We ran PET-OMAD-S (machine-learned potential) on NaGeP (space group P63mc) and found that its bulk modulus B0 is 42 GPa. When Mn₃FeBC₃ (space group Pm, #6) is calculated with MACE-MPA-0 (machine-learned potential), the bulk modulus B0 is 188 GPa.